Computed values

Q: What does PBEsol give for laffittite (AgHgAsS3) (biaxially strained by -1.5% in the (001) plane)?
A: The E_strained − E_unstrained is 2.554 meV atom⁻¹ and the average in-plane stress (tensile positive) is -1.206 GPa.

Task: estimate the PBE+D3(BJ) result for hexagonal close-packed zinc (+1% [0001] uniaxial strain) (remark: doubtful).
Answer: E_strained − E_unstrained 0.704 meV atom⁻¹